Task: estimate the PBEsol result for Ce2NiRh5B2 in I4/mmm.
Answer: enthalpy of formation -0.66 eV/atom

Q: What does rev-vdW-DF2 give for Ti$_{2}$ZrSe$_{5}$Te in P3m1, no. 156?
A: The volume is 23.5 A^3/atom.

Task: estimate the r2SCAN+rVV10 result for intermetallic HfNb$_{2}$Mo in Immm, no. 71 (using the TiNb$_{2}$Mo cell parameters).
Answer: DOS within ~0.2 eV of E$_{F}$ 1.001 states/eV per atom and avg. Fermi velocity v$_{F}$ 4.575 10⁵ m/s

Task: estimate the r2SCAN result for Na2TaVS4 in P-6 (remark: doubtful: two programs disagree under PBEsol).
Answer: optical transition energy (median) 2.742 eV

Task: estimate the MACE-MPA-0 (machine-learned potential) result for intermetallic MgPt$_{2}$ in Fd$\bar{3}$m, no. 227 (using the MgNi$_{2}$ cell parameters).
Answer: longitudinal wave velocity of the polycrystalline aggregate 6.765 km/s, polycrystalline shear wave velocity 3.044 km/s and Debye temperature from elastic constants 433.0 K

Task: estimate the CHGNet 0.3.0 (machine-learned potential) result for MnB$_{2}$ (manganese boride) in P6/mmm, no. 191 (using the NbB$_{2}$ cell parameters).
Answer: elastic stiffness constant C$_{11}$ 118.4 GPa, elastic stiffness constant C$_{12}$ 76.63 GPa, elastic stiffness constant C$_{13}$ -51.09 GPa, elastic stiffness constant C$_{33}$ 10.95 GPa and elastic stiffness constant C$_{44}$ -29.82 GPa

Q: What does HISS give for intermetallic VNi in P4/mmm, no. 123?
A: The volume is 11.3 A^3/atom.

Task: estimate the PBEsol result for In3AsS3 in P21/m.
Answer: volume 22.8 A^3/atom

Task: estimate the SOGGA result for intermetallic Mn$_{2}$Co$_{3}$Zn in P$\bar{3}$m1, no. 164.
Answer: enthalpy of formation 0.00 eV/atom

Q: What does LDA give for intermetallic NbMoAl$_{6}$ in Cmmm, no. 65?
A: The calculated band gap E$_{g}$ is 0.00 eV.

Task: estimate the PET-OMAD-S (machine-learned potential) result for β-MoNi$_{4}$ (+2% biaxial strain in (110), no Poisson relaxation).
Answer: strain energy per atom 14.08 meV atom⁻¹ and average in-plane stress (tensile positive) 9.514 GPa

Q: What does PET-MAD-S 1.6 (machine-learned potential) give for Ba$_{2}$N$_{6}$BrF in Pm, no. 6?
A: The volume is 19.4 A^3/atom.